First-principles data

| Formula | Symmetry | System | Theory | Result |
|---|---|---|---|---|
| CoNiGeSi3 | R3m | -0.8% uniaxial strain along [0001] | PBEsol | electronic density of states near the Fermi level (within about 0.2 eV) 0.203 states/eV per atom; energy relative to the unstrained structure 0.610 meV/atom; uniaxial stress (+ tensile, − compressive) -1.670 GPa |
| ZrRhPdAu | No. 47 | +1.6% uniaxial deformation along [010] | r²SCAN | electronic density of states near the Fermi level (within about 0.2 eV) 0.200 states/eV per atom; average Fermi velocity 3.775 10⁵ m/s; energy relative to the unstrained structure 2.391 meV/atom; uniaxial stress (+ tensile, − compressive) 2.921 GPa |
| Al5N4As | No. 119 | - | PBEsol+SOC | electronic density of states near the Fermi level (within about 0.2 eV) 0.119 states/eV per atom |
| Rh2CdPb3 | Fmmm | - | HSE06 | electronic density of states near the Fermi level (within about 0.2 eV) 0.553 states/eV per atom |
| Au3SF2 | No. 71 | +2.4% uniaxial deformation along [100] | HSE06+D3(BJ) | electronic density of states near the Fermi level (within about 0.2 eV) 0.167 states/eV per atom; energy relative to the unstrained structure 2.413 meV/atom; uniaxial stress (+ tensile, − compressive) 1.952 GPa |
| PdAg2 | P-3m1 | on the lattice of PdZn2 | LDA | electronic density of states near the Fermi level (within about 0.2 eV) 0.319 states/eV per atom; average Fermi velocity 8.985 10⁵ m/s |
| TiTaSnSe6 | P3m1 | - | HSE06+D3(BJ) | electronic density of states near the Fermi level (within about 0.2 eV) 0.247 states/eV per atom |
| Hf3In3Al2 | P-62m | - | optB88-vdW | electronic density of states near the Fermi level (within about 0.2 eV) 0.494 states/eV per atom |